Simulation summary

## monoclinic SrLa$_5$Sb$_6$ [No. 12]
r2SCAN+rVV10 results
density of states at the Fermi energy: 0.43 per eV per atom

## tetragonal RbGeF$_5$ [No. 123]
r2SCAN results
mean net atomic charge of Rb from Bader analysis: 0.94 e
mean net atomic charge of Ge from Bader analysis: 2.81 e
mean net atomic charge of F from Bader analysis: -0.75 e

## hexagonal Zr$_5$Rh$_3$ [No. 193]
r2SCAN results
first-neighbor distance r(Zr–Zr): 2.76 Å
distance between the nearest zirconium and rhodium atoms: 2.77 Å

## monoclinic Mg$_2$Ag$_4$Zn$_3$ [No. 12]
r2SCAN results
average Bader volume of Mg: 6.0 Å³
average Bader volume of Ag: 22.1 Å³
average Bader volume of Zn: 16.2 Å³

## rhombohedral RaThAs$_2$ [No. 166]
r2SCAN+rVV10 results
average volume per atom: 32.9 Å3/atom

## tetragonal LaYRu$_2$Si$_2$ [No. 99]
r2SCAN results
ε″ (interband, 0.5 eV): 47
ε″ (interband, 0.75 eV): 25
ε″ (interband, 1 eV): 21
ε″ (interband, 1.25 eV): 21
ε″ (interband, 1.5 eV): 16
ε″ (interband, 2 eV): 16

## tetragonal BaCuCm$_2$O$_5$ [No. 127]
r2SCAN+U results
E above hull: 0.0 meV atom⁻¹
density: 9.98 g/cm³
total magnetic moment: 0.00 μB per formula unit
SOC-corrected formation energy: -2.857 eV atom⁻¹

## C16H13N3 [P-1]
r2SCAN+rVV10 results
ratio of bulk modulus to shear modulus: 2.16
longitudinal sound velocity: 3.82 km/s
transverse elastic wave velocity v$_t$: 2.05 km/s
mean sound velocity v$_m$: 2.28 km/s
θ$_{Debye}$: 326 K
minimum lattice thermal conductivity κ$_{min}$: 1.0 W/(m·K)